Calculated properties

At the PBEsol level, He_i at the pure edge dislocation, b = (1/2)⟨111⟩, in cubic W [Im3̄m, cubic] (Burgers vector 1/2⟨111⟩, line along ⟨112⟩, glide plane (110), one defect per 7.7 Å of line) shows a dNN(He) in the bulk of 1.88 Å and a net charge on the helium atom from Löwdin population analysis, in the bulk of 0.25 e.